* AuGe4GaSb4 (space group P2, No. 3), under 3 GPa pressure: HSE06 hybrid DFT density of states N(E) averaged over approximately EF ± 0.2 eV 0.361 states/eV per atom
* Ti3Pt4 (space group I4/mmm): DFT (PBEsol) density of states N(E) averaged over approximately EF ± 0.2 eV 0.781 states/eV per atom, modulus of rigidity (Hill average) 62.35 GPa, Hill-averaged Young's modulus 169.1 GPa, C11 226.1 GPa, C12 195.8 GPa, C13 151.3 GPa
* HfNiGa (space group P-62m, No. 189), under biaxial strain of +3% in the (0001) plane: DFT (PBEsol) density of states N(E) averaged over approximately EF ± 0.2 eV 0.483 states/eV per atom, E_strained − E_unstrained 18.64 meV per atom, average in-plane stress (tensile positive) 5.955 GPa
* ScTaP2 (space group P4/mmm): OFR2 density of states N(E) averaged over approximately EF ± 0.2 eV 0.490 states/eV per atom, mean carrier speed at the Fermi energy 6.811 10⁵ m/s
* Y2Mn2Ga2C (space group C2/m, No. 12): DFT (PBEsol) density of states N(E) averaged over approximately EF ± 0.2 eV 0.598 states/eV per atom, electron spin polarization in an energy window around EF 6.95 %, highest spin magnetic moment among all atomic sites 0.599 μ_B
* UAgCu4 (space group F-43m, No. 216): HSE06 hybrid DFT (remark: not the ground state) density of states N(E) averaged over approximately EF ± 0.2 eV 1.172 states/eV per atom, electron spin polarization in an energy window around EF 63.69 %, highest spin magnetic moment among all atomic sites 2.149 μ_B
* PdCo3SiGe3 (space group Cm, No. 8), under biaxial strain of -1.6% in the (100) plane: r2SCAN+rVV10 density of states N(E) averaged over approximately EF ± 0.2 eV 0.475 states/eV per atom, E_strained − E_unstrained 4.590 meV per atom, average in-plane stress (tensile positive) -3.644 GPa
* γ''-NbNi3: TM density of states N(E) averaged over approximately EF ± 0.2 eV 0.413 states/eV per atom, mean carrier speed at the Fermi energy 4.050 10⁵ m/s
* Ti3GaC (space group Pm-3m, No. 221): DFT-LDA density of states N(E) averaged over approximately EF ± 0.2 eV 0.601 states/eV per atom
* inverse Heusler Fe2CoSi (space group F-43m): r2SCAN meta-GGA density of states N(E) averaged over approximately EF ± 0.2 eV 0.519 states/eV per atom, mean carrier speed at the Fermi energy 3.848 10⁵ m/s, electron spin polarization in an energy window around EF -7.36 %, highest spin magnetic moment among all atomic sites 2.825 μ_B, μ_orb of the most magnetic element 0.024 μ_B
* Cs2MoI6 (space group P-3m1, No. 164), using the Cs2UI6 cell parameters: DFT (PBEsol) density of states N(E) averaged over approximately EF ± 0.2 eV 0.600 states/eV per atom, electron spin polarization in an energy window around EF 99.97 %, highest spin magnetic moment among all atomic sites 1.549 μ_B
* 2H-tantalum(IV) sulfide (space group P63/mmc, No. 194), under biaxial strain of -0.5% in the (0001) plane: rVV10 density of states N(E) averaged over approximately EF ± 0.2 eV 0.813 states/eV per atom, E_strained − E_unstrained 0.717 meV per atom, average in-plane stress (tensile positive) -1.282 GPa